Computed values

compound	space group	case	theory	result
nickel silicide (NiSi)	Pmmn, No. 59	Au_Ni defect, 1 in 16	DFT-PBEsol	electronic density of states near the Fermi level (within about 0.4 eV) 0.336 states/eV per atom
ordered In0.25Ga0.5Al0.25P	Cm, No. 8	In_Al^{×} defect, 32-atom cell, from the pure elements	MACE-MPA-0 (machine-learned potential)	formation enthalpy 0.94 eV
sodium cadmium tin selenide (Na2CdSnSe4)	C2/m, No. 12	(010) surface plane, 4.0 Å film	revPBE	electron affinity χ 3.37 eV
titanium tantalum oxide (TiTaO4)	I41md, No. 109	(110) surface plane, 9.5 Å film	MACE-MPA-0 (machine-learned potential)	surface energy 0.73 J m⁻²